{"compound": "hexagonal wurtzite GaN with a cation-site Mg fraction of 8.33% and an anion-site O fraction of 8.33%", "system": "fully relaxed, one Ga44Mg4N44O4 SQS, uniform switching through the layered hexagonal (P6_3/mmc) structure", "method": "HSE06 on r2SCAN+rVV10 geometries", "remark": "not checked against measurements", "switching barrier Eb [meV per formula unit]": 415.7}